First-principles data

r2SCAN with HSE06 band edges run on BN (F-43m, cubic), Bi_B center (remark: spin-orbit coupling matters here, and is left out; not converged with the cell's size; an unsure finite-size correction; the host's gap may be too narrow) finished: charge-state transition level (+2/+1) referenced to the VBM = 2.65 eV, charge-state transition level (+2/+1) under the CBM = 3.14 eV
DD-RSH-CAM run on Al7BN8 (Cm, monoclinic), Cr_B center, ordered alloy (remark: less sure for a partly filled d or f shell; a charge may not be stable; the carriers may be the host's own; this method missed its lab check) finished: charge-state transition level (-1/-2) referenced to the VBM = 5.49 eV, charge-state transition level (-1/-2) under the CBM = 0.41 eV, charge-state transition level (-2/-3) referenced to the VBM = 5.53 eV, charge-state transition level (-2/-3) under the CBM = 0.36 eV
r2SCAN+rVV10 with HSE06 band edges run on Al4Sb3As (P-43m), interstitial Ni, an ordered alloy (remark: a lower state may be missing; spin-orbit coupling matters here, and is left out; less sure for a partly filled d or f shell; a charge may not be stable) finished: charge-state transition level (+2/+1) referenced to the VBM = 0.10 eV, charge-state transition level (+2/+1) under the CBM = 1.32 eV, charge-state transition level (+1/0) referenced to the VBM = 0.29 eV, charge-state transition level (+1/0) under the CBM = 1.14 eV
DD-r2SCAN run on wurtzite ZnO, O_i center, total magnetic moment 1 μB for q = +1 and 0 μB for q = 0 finished: charge-state transition level (+1/0) referenced to the VBM = 1.04 eV, charge-state transition level (+1/0) under the CBM = 2.31 eV
dielectric-dependent range-separated hybrid r2SCAN run on substitutional defect Mn_Pt in an unsupported 1T-PtSe2 sheet one monolayer thick (remark: depends on the cell's size; a charge is only barely stable; such values missed their lab check) finished: charge-state transition level (+1/0) referenced to the VBM = 0.12 eV, charge-state transition level (+1/0) under the CBM = 2.35 eV, (+1/0) charge transition level relative to the vacuum level = -6.32 eV
r2SCAN with HSE06 band edges run on ferroelectric LiNbO3 (R3c), interstitial Ar (remark: the carriers may be the host's own; a lower state may be missing; a charge may not be stable; the host's gap is unsure; the carriers probably lie mostly on the host's atoms; the guest may have taken a host atom's site) finished: charge-state transition level (+4/+3) referenced to the VBM = 1.33 eV, charge-state transition level (+4/+3) under the CBM = 3.70 eV, charge-state transition level (+3/+2) referenced to the VBM = 1.53 eV, charge-state transition level (+3/+2) under the CBM = 3.50 eV
HSE06 run on alpha-quartz SiO2, C_O–F_O center, total magnetic moment 0 μB for q = +3 and 1 μB for q = +2 (remark: one charge is never the lowest (negative U); the pair isn't bound at some charges; an unsure charge correction) finished: charge-state transition level (+3/+2) referenced to the VBM = 1.22 eV, charge-state transition level (+3/+2) under the CBM = 6.60 eV
DD-RSH-CAM run on HfSiO4 (I41/amd, tetragonal), Nb_Si center (remark: less sure for a partly filled d or f shell; this method missed its lab check) finished: charge-state transition level (+1/0) referenced to the VBM = 5.72 eV, charge-state transition level (+1/0) under the CBM = 3.17 eV, charge-state transition level (0/-1) referenced to the VBM = 6.71 eV, charge-state transition level (0/-1) under the CBM = 2.18 eV, charge-state transition level (-1/-4) referenced to the VBM = 7.78 eV, charge-state transition level (-1/-4) under the CBM = 1.12 eV